CsTi$_3$S$_6$ (#162) | PBE | E$_{form}$: -1.45 eV/atom
GaZrCl (#129) | r2SCAN+rVV10 | E$_{form}$: -1.06 eV/atom
Zr6CCl12 (R-3) | r2SCAN+rVV10 | E$_{form}$: -2.02 eV/atom
Y$_3$ThN$_4$ (#221) | r²SCAN | E$_{form}$: -1.90 eV/atom